CdZn2Se3 (space group P3m1) by rev-vdW-DF2 -> computed largest energy gap near the Fermi level 0.575 eV, computed highest occupied to lowest unoccupied eigenvalue gap 0.575 eV
rutile-type iridium oxide (110), slab thickness = 12.6 Å by MACE-MPA-0 (machine-learned potential) -> surface energy 1.30 J/m2
AuCuIn₈ (010) (space group C222, no. 21), slab thickness = 6.1 Å by PBE -> nearest-neighbor distance averaged over all atoms 2.797 Å, film thickness t from the outermost nuclear positions 3.126 Å, smallest interatomic separation 2.776 Å
Al₂NP (112̄0) (space group P3m1, no. 156), slab thickness = 5.2 Å by PW91 (remark: doubtful: it includes the strain energy of another functional's geometry) -> surface energy 0.75 J/m2
HfTiTe₄ (space group P3̄m1, no. 164), neutral Hf vacancy defect, 24-atom simulation cell by r²SCAN+rVV10 -> density of states within about 0.4 eV of the Fermi energy 0.515 states/eV per atom
C49 titanium disilicide (100), slab thickness = 7.0 Å by PBEsol -> work function Φ 4.34 eV [measured: TiSi2 (Fddd): work function = 4 eV (approximate mid-value of reported values)]
1T-hafnium diselenide (space group P3̄m1, no. 164), two-dimensional (2D) nanosheet, 5 layers thick by LDA -> E_vac − E_VBM 5.63 eV
Sb₂SSeTe (space group R3m, no. 160) by r²SCAN+rVV10 -> CBM effective mass 0.12 m_e
rock-salt LiCl (space group Fm-3m), (001) surface, 12.7 Å film by revTPSS -> E_vac − E_VBM 7.11 eV
Ge₂SSe₃ (space group C2, no. 5), P-for-Se substitution (site 1 of 2), in-plane biaxial strain of +2%, (100)-oriented ({001} in the tetragonal setting), 1 of 18 sites doped by HSE06@PBE (remark: doubtful) -> computed largest energy gap near the Fermi level 1.446 eV
CuZnO₂ (space group P3m1, no. 156), Ga-for-Zn substitution, doped with 11.1% gallium by r²SCAN -> density of states within about 0.4 eV of the Fermi energy 0.658 states/eV per atom
BaSrZrTiO6 (space group Pmm2) by MACE-MPA-0 (machine-learned potential) -> shear modulus (VRH average) 71.84 GPa, E_VRH 181.1 GPa, maximum phonon frequency at Γ (simulation cell) 744.2 cm⁻¹, Poisson's ratio (Hill) 0.260, speed of sound (longitudinal, polycrystalline) 6.399 km/s, polycrystalline shear wave velocity 3.643 km/s
MgZn₂O₃ (100) (space group C2/m, no. 12), slab thickness = 8.9 Å by SevenNet-l3i5 (machine-learned potential) -> surface energy 1.57 J/m2
TiSiC₂ (space group P3m1, no. 156), Al-for-Si substitution (site 1 of 2), substitution level 1/8 by LAK (remark: doubtful: the moment doesn't fit the electron count, so bands are partly filled on this k-mesh) -> net magnetic moment of the simulation cell (spin only) 0.718 μ_B, largest local magnetic moment (spin contribution) 0.069 μ_B
alpha-gallium oxide (0001) (space group R3̄c, no. 167), slab thickness = 9.1 Å by PBE+D3(BJ) -> electron affinity χ 4.23 eV [measured: Ga2O3 (β): electron affinity = 4 eV (bulk)]
Sb₄Se₃S₃, two-dimensional (2D) nanosheet by LDA -> electron affinity χ 4.46 eV